- the aqueous reaction H13FSi9 (SMILES F[Si]12[SiH2][SiH]3[SiH2][SiH]([SiH2][SiH]1[SiH2]3)[SiH2]2) + H2O → H15FOSi9 (SMILES O[Si]1(F)[SiH2][SiH]2[SiH2][SiH2][SiH2][SiH]([SiH2]2)[SiH2]1), undissociated molecules at 1 mol/L in pure water, no explicit solvent: PBE0-D3(BJ)/SMD//B3LYP-D4 (remark: checked against only a few measurements) reaction free energy at 25 °C -56.8 kJ mol⁻¹